Simulation summary

Calculations on H2 adsorbed on a full inhibitor layer of butyl(dimethylamino)dimethylsilane (bound by SiMe2(nBu)(NMe2) + H* → SiC6H15* + C2H7N; 0.7 per nm²) on methylated amorphous SiO2 (a model of SiOCH), with 2.8 Si-CH3 and 1.4 OH per nm² (1.45 nm² cell) with optB88-vdW//r2SCAN+rVV10 (remark: r2SCAN+rVV10 missed its lab check on layers' densities and losses; one patch of a glass that a learned potential made; the slab may have a lower form) yield a ΔE_ads for the molecularly adsorbed state (negative = stable) of -0.06 eV.
Calculations on a free-standing (111) slab of monoclinic (P21/c) HfO2 with 2 cation layers (each surface carrying 4 added H2O per 49 Å²) with r2SCAN+rVV10 (remark: not checked against measurements) yield an interlayer relaxation between cation layers 1 and 2 relative to the bulk (numbered from the surface, averaged over both faces) of 0.3 %.
With ωB97X-D3(BJ), we obtain for BBr3 + Al(CH3)3 → BBr2CH3 + Al(CH3)2Br (gas-phase ligand exchange) an entropy of reaction at 298 K and 1 bar of 13.9 J/(mol K) and a change in zero-point energy on reaction of 6.1 kJ/mol.
With HSE06 on r2SCAN+rVV10 geometries, we obtain for carbon-doped Hf0.5Zr0.5O2, orthorhombic, space group Pbcn (No. 60), 6.25% cation-site doping (stress-free, Hf15Zr15C2O64 SQS supercell, one configuration) (remark: not checked against measurements) a calculated band gap E_g (counting any defect levels) of 5.70 eV.
With rev-vdW-DF2//r2SCAN+rVV10, we obtain for the ligand transfer F* + Hacac → acac* + HF, which hands acac to a top Zr atom (originally bonded to 5 F and 3 O) on fluorinated m-ZrO2(-111), F areal density 18.0 × 10¹⁴ cm⁻² (1.33 nm² slab cell) (remark: not checked against measurements; the starting site has a lower form; the surface is metastable, as it has a lower form) an energy of adsorption before the reaction step (negative if bound) of -1.09 eV and an energy of the separated products relative to the separated reactants, in the most stable surface configuration found of -0.32 eV.
Calculations on HCl adsorbed on Si-terminated t-MoSi2(112) with detailed balance with unit sticking on optB88-vdW//rev-vdW-DF2 (remark: the same calculation in rev-vdW-DF2 missed its lab check on binding energies) yield a log10 of the rate constant for desorption in s⁻¹ at 200 °C of 11.1, a log10 of the rate constant for desorption in s⁻¹ at 300 °C of 11.6 and a log10 of the rate constant for desorption in s⁻¹ at 400 °C of 11.9.
With r²SCAN, we obtain for oxygen vacancy (V_O) in amorphous gallium zinc oxide with Ga:Zn = 1:1 (162-atom model no. 7) (remark: a learned potential made the glass; not checked against measurements) an all-O-site mean energy relative to the global minimum found, q = +2, each site only locally optimized of 1.93 eV and a σ_E over all O sites (q = +2, each only locally relaxed) of 0.71 eV.
Calculations on Ga single atom on defective free-standing 1H-WS2 monolayer with a seven-atom vacancy (1 W + its 6 S neighbours) with RPBE on r2SCAN+rVV10 geometries (remark: the same calculation in r2SCAN+rVV10 missed its lab check; the empty opening is metastable) yield an E_bind at the most favourable binding site, free-atom reference, positive when bound of 5.75 eV and a relative energy of the deepest site (zero: adatom on pristine sheet) of -5.45 eV.
With DD-RSH-CAM, we obtain for a Rh-on-Sn substitution in rutile SnO2 (space group P42/mnm, no. 136) (remark: not converged with the cell's size; less sure for a partly filled d or f shell; the carriers may be the host's own; a charge may not be stable; the host's gap may be too wide) a (+2/+1) double donor level above the valence band of 1.18 eV and a (+2/+1) double donor level below the conduction band of 2.96 eV.
With transition-state theory on r2SCAN+rVV10, we obtain for the reaction O-H* + Ru(tmm)(CO)3 → O-Ru(CO)3(tmm·H)* (Ru(tmm)(CO)3 = tricarbonyl(trimethylenemethane)ruthenium) at a full inhibitor layer of (dimethylamino)trimethylsilane (bound by SiMe3(NMe2) + H* → SiC3H9* + C2H7N; 2.0 per nm²), less one molecule per cell, on beta-Si3N4 (0001) with 6.0 OH and 6.0 NH groups per nm² (1.50 nm² slab cell, gas phase at 10 Pa) (remark: not checked against measurements; the slab has a lower form; with estimated vibrations) an Arrhenius activation energy of the reaction from the adsorbed state at 250 °C of 1.36 eV, a base-10 logarithm of the Arrhenius A factor for reaction from the adsorbed precursor state in s⁻¹ at 250 °C of 12.5, a log10(k/s⁻¹) from the adsorbed state at 250 °C of -0.6, a log10(k_rev/s⁻¹) at 250 °C of 0.9 and a log10 of the gross forward rate per site in s⁻¹ at 250 °C, not corrected for the reverse reaction of -8.3.
Calculations on the gas-phase reaction AlMe2 → AlMe + Me with a collision-limit estimate on CCSD(T)//PBE0-D3(BJ) (remark: not checked against measurements) yield a common logarithm of an upper bound on the high-pressure-limit rate constant in s⁻¹ at 200 °C of -2.9, a common logarithm of an upper bound on the high-pressure-limit rate constant in s⁻¹ at 300 °C of 0.5 and a common logarithm of an upper bound on the high-pressure-limit rate constant in s⁻¹ at 400 °C of 2.9.
With r²SCAN, we obtain for Mg solute at the Σ5(001) twist GB in bcc Mo (dopant on Mo site, 2.01 dopant atoms/nm²) a minimum Mg–Mo separation of 2.74 Å, a Mg solute Bader net charge of 1.56 e and a solute-induced expansion normal to the boundary (relative to the clean boundary) of 0.05 Å.